Crystal & Case & Functional & Remark & Result \\
\hline
gas-phase reaction Al(hfac)Cl2 → Al(CF3)Cl2 + CF3C(O)CHCO & hfac: hexafluoroacetylacetonate & RPBE//PBE0-D3(BJ) & not checked against measurements & enthalpy change for the reaction at 298 K 266.9 kJ/mol \\
gas-phase reaction GeEtCl3 → GeHCl3 + C2H4 & - & CCSD(T)//PBE0-D3(BJ) & not checked against measurements & ΔH(298 K) of reaction 141.1 kJ/mol \\
gas-phase reaction La(NMe2)3 + NH3 → La(NH2)(NMe2)2 + HNMe2 & - & PBE0-D3(BJ) & not checked against measurements & ΔH(298 K) of reaction 4.6 kJ/mol; reaction entropy at 298 K and 1 bar 27 J/(mol K) \\
the gas-phase protolysis WCl6 + HCOOH → W(HCOO)Cl5 + HCl & - & ωB97M-V//ωB97X-D3(BJ) & this method missed its lab check on transition metals' reaction enthalpies & molar reaction enthalpy ΔrH at T = 298 K 5.8 kJ/mol; molar Gibbs energy change on reaction at 100 °C and a pressure of 1 bar 1.0 kJ/mol; molar Gibbs energy change on reaction at 200 °C and a pressure of 1 bar 0.0 kJ/mol; molar Gibbs energy change on reaction at 300 °C and a pressure of 1 bar -1.1 kJ/mol; molar Gibbs energy change on reaction at 400 °C and a pressure of 1 bar -2.2 kJ/mol \\
the gas-phase ligand exchange IrF6 + SiCl4 → IrClF5 + SiCl3F & - & CCSD(T)//ωB97X-D3(BJ) & not checked against measurements; strong spin-orbit coupling is left out & molar reaction enthalpy ΔrH at T = 298 K -95.2 kJ/mol \\
gas-phase ligand-exchange reaction TiI₄ + AlH(CH₃)₂ → TiHI₃ + Al(CH₃)₂I & - & r²SCAN-D4//ωB97X-D3(BJ) & not checked against measurements & molar reaction enthalpy ΔrH at T = 298 K 18.8 kJ/mol \\
the gas-phase reaction Ir(acac)(cod) → Ir(cyclo[CH2CH2CHCHCH2CHCHCH])(acac) + H & acac: acetylacetonate, cod: 1,5-cyclooctadiene & r²SCAN+rVV10//PBE0-D3(BJ) & not checked against measurements & enthalpy change for the reaction at 298 K 357.7 kJ/mol \\
gas-phase reaction SnMe3(nBu) → SnHMe3 + C4H8 & C4H8: 1-butene & ωB97M(2)//PBE0-D3(BJ) & not checked against measurements & ΔH(298 K) of reaction 101.6 kJ/mol \\